Simulation summary

At the Stillinger-Weber (force field) level, trigonal CdZn2S2Te in P3m1, no. 156 (remark: without LO-TO splitting) shows a highest zone-center phonon of 425 cm-1.
According to MACE-MPA-0 (machine-learned potential), Ti3MoCo2 in P4/mmm (remark: without LO-TO splitting) has a highest zone-center phonon of 297 cm-1.
According to r2SCAN meta-GGA, double perovskite La2CoPtO6 (remark: without LO-TO splitting) has a highest zone-center phonon of 579 cm-1.
According to PET-OMAD-S (machine-learned potential), orthorhombic KNaC2 in Pnma, no. 62 (remark: without LO-TO splitting) has a highest zone-center phonon of 1851 cm-1.